At the HSE06@PBE level, the rhombohedral CdPbSeTe (11-20) surface (R3m) (thickness t = 8.7 Å) shows an electron affinity of 3.24 eV.

According to DFT-r2SCAN, bcc Fe has a N(E) within ~0.4 eV of E_F of 0.715 states/eV per atom, a spin polarisation near the Fermi level of -37.09 % and a maximum local spin moment of 2.679 μB. Experiment gives it an ordered moment of 2.22 μB (bcc, for Fe, polarised neutron diffraction).

At the MACE-MPA-0 (machine-learned potential) level, the (001) surface of WMo (Imma) (4.4 Å film) shows a surface energy γ of 2.83 J m⁻².

At the AM05 level, orthorhombic W3MoO12 (tungsten molybdenum oxide) (Pmm2) shows a theoretical max. energy gap near E_F of 0.300 eV and a theoretical energy gap between occupied and unoccupied states of 0.300 eV.

At the PBE+D3(BJ) level, a two-dimensional crystal of orthorhombic OPb (3L) shows a valence band maximum below the vacuum level of 4.68 eV.

At the AM05 level, orthorhombic TiMoSi4 (titanium molybdenum silicide) (F222) shows a N(E) within ~0.2 eV of E_F of 0.366 states/eV per atom.

At the DFT-PBE level, a two-dimensional crystal of AlInGa4Se6 (aluminum indium gallium selenide) shows a ⟨d_NN⟩ of 2.492 Å, a thickness between the outermost atoms of 4.935 Å, a length of lattice vector a of 6.678 Å, an avg. distance from Ga to its 4 NNs of 2.519 Å and an avg. distance from In to its 4 NNs of 2.657 Å.

According to PBEsol+D3(BJ), the orthorhombic As2Ga3P (100) surface (Pmn2_1) (thickness t = 5.9 Å) has a valence band maximum below the vacuum level of 5.07 eV.

At the DFT (LDA) level, the (11-20) surface of rhombohedral ScAlO3 (scandium aluminum oxide) (R3c) (thickness t = 5.1 Å) shows a valence band maximum below the vacuum level of 6.70 eV.

At the r2SCAN+D3(BJ)-ATM level, the (100) surface of NbSiAs (P4/nmm) (5.2 Å film) shows a WF of 4.59 eV.

According to r2SCAN+SOC, the (11-20) surface of CuPt-ordered Ga2AsSb (R3m) (10.4 Å film) has a theoretical bandgap of 0.67 eV. Experiment gives bulk GaAs0.5Sb0.5 (alloy, F-43m) a band gap of 0.81 eV.

According to vdW-DF2, the (110) surface of orthorhombic TiWSi4 (titanium tungsten silicide) (F222) (thickness t = 6.1 Å) (remark: doubtful: it includes the strain energy of another functional's geometry) has a surface energy γ of 1.88 J m⁻².